Computed values

## InGaZnO₄ (amorphous, quench rate = 270 K/ps), O atom (neighbours Ga at 1.81 Å (which has 4 O), In at 2.09 Å (6 O), In at 2.14 Å (6 O)), defect-free, quenched sample 6, 1 eV broadening, energy scale calibrated to ZnO's measured peak
r2SCAN with a full core hole results
remark: not checked against measurements; a learned potential made the glass
O K-edge absorption cross section at the 1st of 2 peaks: 1.10 Mb
oxygen K-edge photoabsorption cross section at peak 2 of 2: 0.80 Mb